Calculated properties

Q: What does PBEsol give for ordered MgS$_{0.5}$Te$_{0.5}$ (P3m1, no. 156)?
A: The mean electron mass is 0.22 electron masses.